## In in place of Ge at the interface of NiGe(010) on Ge(001), 1.55×10¹⁴ per cm²
HSE06 results
remark: an idealized interface; the same calculation in r2SCAN failed its lab check
electron barrier: 0.69 eV
hole barrier: 0.06 eV

## largely disordered Ta3Sr on amorphous Al2O3 with 7 O/nm² between them
r²SCAN results
remark: a learned potential made the glass
work function of the parted electrode: 2.815 eV

## cubic CoGa(110)/trigonal Sm2O2Se(01-11)
r2SCAN+rVV10 with HSE06 band edges results
remark: this method failed a lab check: a barrier's change between two metals on one substrate; 4f levels left out
electron barrier: 1.41 eV
hole barrier: 1.57 eV

## Nb3Sn/CdS(000-1) interface
r²SCAN results
interface energy: -0.25 J/m²

## a-Nb0.7Hf0.3O2.35/4H-SiC insulator-semiconductor interface
r2SCAN with hybrid band edges results
remark: a learned potential made the glass; this method failed a lab check: barrier for electrons
electron barrier: 0.071 eV

## a-P0.9Y0.1O2.4/GaN insulator-semiconductor interface
r²SCAN results
remark: a learned potential made the glass
insulator density: 2.063 g/cm³
insulator's optical permittivity: 2.010

## Rh(001)/CoSi(001) interface
r2SCAN+rVV10 results
spacing: 1.66 Å

## Pd/BAs(110) interface
r2SCAN with HSE06 band edges results
remark: this method failed a lab check: a barrier's change between two contacts on one III–V crystal; this method failed a lab check: a barrier's change between two nitrides or other such compounds on Si or Ge
electron barrier: 1.38 eV
hole barrier: 0.38 eV